Computed values

crystal, symmetry, functional, shear modulus [GPa], modulus of elasticity in tension [GPa], Poisson coefficient, mass density [g/cm^3], K [GPa], elastic anisotropy (universal index)
europium palladium phosphide EuPdP, "P6_3/mmc, hexagonal", DFT (r2SCAN), 39.7, 104, 0.31, 7.76, 84.5, 0.30